ZnWO$_{4}$ in P2/c was studied in DFT (r2SCAN), where its calculated density equals 7.91 g cm⁻³, its formation energy with respect to competing phases equals -54 meV atom⁻¹ and its E$_{coh}$ per atom equals 5.61 eV/atom. Experimentally, it has a density of 7.872 g/cm³ (sanmartinite (wolframite type), 298 K, X-ray density, X-ray diffraction). Li2PdSiO4 in P4/nmm was studied in DFT (r2SCAN), where its calculated density equals 3.82 g cm⁻³ and its E$_{coh}$ per atom equals 4.98 eV/atom.